{"compound": "amorphous SiO2 with 4.1 OH per nm²", "system": "reaction Hhfac → hfac* + H* (by O-H scission, opening one of the surface's Si-O bonds; Hhfac = hexafluoroacetylacetone (enol)), 1.45 nm² cell", "method": "r²SCAN+rVV10", "remark": "this method missed its lab check on barriers; one patch of a glass that a learned potential made; the slab has a lower form", "activation energy from the adsorbed state [eV]": 1.03, "transition-state level, with the zero of energy at the separated reactants [eV]": 0.11}
{"compound": "gas-phase reaction H2O + cyclo[OSiH2OSiH2OSiH2OSiH2] → HOSiH2OSiH2OSiH2OSiH2OH", "system": "second reactant: a molecular model of a siloxane ring of four Si; surface modeled: silica", "method": "ωB97M-V//ωB97X-D3(BJ)", "remark": "not checked against measurements", "H(products) − H(reactants) at 298 K [kJ mol⁻¹]": -6.0, "reaction free energy ΔG at 100 °C and 1 bar [kJ mol⁻¹]": 42.0, "reaction free energy ΔG at 200 °C and 1 bar [kJ mol⁻¹]": 55.1, "reaction free energy ΔG at 300 °C and 1 bar [kJ mol⁻¹]": 67.9, "reaction free energy ΔG at 400 °C and 1 bar [kJ mol⁻¹]": 80.6}
{"compound": "one Cu atom on free-standing pristine monolayer 1H-MoTe2", "system": "where it lands", "method": "r²SCAN+rVV10", "remark": "this method missed its lab check", "distance from the sheet's mid-plane [Å]": 2.90}
{"compound": "4H-SiC", "system": "P at the C position, 4H, C(k) site, q = +1", "method": "HSE06", "phosphorus–silicon distance for the 3 closest silicon neighbors [Å]": 2.13, "force constant k of the P–Si stretch (3 nearest Si atoms) [eV/Å²]": 15.6, "4th shortest P–Si interatomic distance [Å]": 2.14, "k_stretch(P–Si) for the 4th nearest Si [eV/Å²]": 14.4}
{"compound": "a-Al2O3 with a surface OH coverage of 7.2 per nm²", "system": "methylsilane adsorbed, 1.11 nm² supercell", "method": "transition-state theory on r²SCAN+rVV10", "remark": "not checked against measurements; includes a surface proton's move; one patch of a glass that a learned potential made; the slab has a lower form", "Arrhenius parameter E_a of molecular desorption at 250 °C [eV]": 0.42, "log10 of the pre-exponential factor for molecular desorption in s⁻¹ at 250 °C": 15.7, "base-10 logarithm of the rate constant for desorption of the intact molecule in s⁻¹ at 150 °C": 10.6, "base-10 logarithm of the rate constant for desorption of the intact molecule in s⁻¹ at 250 °C": 11.6, "base-10 logarithm of the rate constant for desorption of the intact molecule in s⁻¹ at 350 °C": 12.2, "base-10 logarithm of the rate constant for desorption of the intact molecule in s⁻¹ at 450 °C": 12.7}
{"compound": "alpha-Si3N4", "system": "Au at an interstitial site", "method": "r2SCAN", "Bader charge on Au for defect charge state q = +1 [e]": 0.35, "Bader charge on Au for defect charge state q = 0 [e]": -0.17, "Bader charge on Au for defect charge state q = -1 [e]": -0.68, "Bader charge on Au for defect charge state q = -3 [e]": -0.73, "Bader charge on Au for defect charge state q = -5 [e]": -0.69}
{"compound": "P2(a) → 2 P(a) over Ir(211)", "method": "non-spin-polarized r²SCAN+rVV10//rev-vdW-DF2 in VASP", "remark": "the same calculation in rev-vdW-DF2 missed its lab check; these minima needn't be the lowest", "E_TS − E_min, with min the local minimum just before the transition state [eV]": 0.062, "E_a,rev from the local minimum directly following the TS [eV]": 0.635}
{"compound": "interstitial O at the (131) twin boundary in C54 TiSi2", "system": "1.37 solute atoms per nm², with a the shortest axis and c the longest", "method": "r2SCAN", "remark": "not checked against measurements", "segregation energy from the same sort of site in bulk TiSi2 (negative if bound) at the most stable site [eV]": -1.13}
{"compound": "gaseous SiH2(OEt)", "system": "name: ethoxodihydridosilicon", "method": "ωB97M-V//ωB97X-D3(BJ)", "Si 3p character of the excess-electron orbital in the relaxed anion [%]": 67, "Si 3s character of the excess-electron orbital in the relaxed anion [%]": 20, "H 1s character of the excess-electron orbital in the relaxed anion [%]": 9, "rms radius of the added electron's orbital at the anion equilibrium geometry [Å]": 1.8}
{"compound": "reaction [RuF5]2(g) + 11/2 SiH4(g) → Ru2Si3(s) + 5/2 SiF4(g) + 11 H2(g)", "method": "r²SCAN+rVV10//rev-vdW-DF2", "remark": "this method missed its lab check, putting depositions too far uphill", "reaction energy from total electronic energies [eV]": -23.44, "reaction free energy at 200 °C with each gas at 1 bar [eV]": -27.20, "reaction free energy at 300 °C with each gas at 1 bar [eV]": -27.91, "reaction free energy at 400 °C with each gas at 1 bar [eV]": -28.65}
{"compound": "clean (110) facet of Mo", "system": "bis(dimethylamino)dimethylsilane adsorbed, 1.12 nm² supercell", "method": "transition-state theory on r²SCAN+rVV10", "remark": "crowded by its periodic images", "Arrhenius parameter E_a of molecular desorption at 250 °C [eV]": 1.86, "log10 of the pre-exponential factor for molecular desorption in s⁻¹ at 250 °C": 21.4, "base-10 logarithm of the rate constant for desorption of the intact molecule in s⁻¹ at 150 °C": -0.8, "base-10 logarithm of the rate constant for desorption of the intact molecule in s⁻¹ at 250 °C": 3.5, "base-10 logarithm of the rate constant for desorption of the intact molecule in s⁻¹ at 350 °C": 6.3, "base-10 logarithm of the rate constant for desorption of the intact molecule in s⁻¹ at 450 °C": 8.4}
{"compound": "reaction Ti(CH3)CpCl2* → TiCpCl2* + CH3* on Al-terminated Al3Ti(110)", "method": "harmonic transition-state theory on r²SCAN+rVV10//rev-vdW-DF2", "remark": "the same calculation in rev-vdW-DF2 missed its lab check on barriers; may include the slab's own magnetism; the barrier may be far too high, as the path may not begin at the reactant's lowest pose; only an estimate, as no saddle converged", "base-10 logarithm of the per-site reverse rate constant in s⁻¹ at 300 °C and unit coverages": 0.1}
{"compound": "capture of a free electron by vapor-phase BH2(NH2) with dissociation to BH2⁻ + NH2", "method": "ωB97M-V//ωB97X-D3(BJ)", "remark": "not checked against measurements; a ground state's spin is unsure", "thermochemical onset at 0 K [eV]": 5.84}
{"compound": "amorphous In-Ga-Zn oxide (In:Ga:Zn = 2:1:2)", "system": "Zn atom (bonded to 5 O; to 4 O without the defect; 3.61 Å from the defect) at an O vacancy holding one H (charge -1; as H on metal; the missing O was bonded to 3 In and 1 Ga; nearest metals Ga at 1.6 Å, In at 2.2 Å, In at 2.4 Å, In at 2.5 Å and Ga at 3.4 Å)", "method": "r2SCAN", "remark": "such values missed their lab check; a learned potential made the glass; the structure isn't a minimum in HSE06; it may ionize in a larger cell; metals trap two of the electrons, and in HSE06 such forms are almost never as stable as charge +1", "⁶⁷Zn C_Q [MHz]": 20.3, "quadrupolar asymmetry parameter η_Q": 0.44}
{"compound": "the gas-phase reaction Al(CH2CHCH2)(N(CH3)2)2 → Al(N(CH3)2) + CH3N(CH3)CH2CHCH2", "method": "ωB97M(2)//PBE0-D3(BJ)", "remark": "the same calculation in ωB97M-V missed its lab check on main-group barriers; the saddle lies below the separated products", "enthalpy of activation at 298 K for a single step [kJ mol⁻¹]": 173.5}
{"compound": "gas-phase electron-impact dissociative ionization TeF + e⁻ → Te⁺ + F + 2e⁻", "method": "B2GP-PLYP-D3(BJ)//ωB97X-D3(BJ)", "remark": "not checked against measurements", "thermochemical onset at 0 K [eV]": 12.32}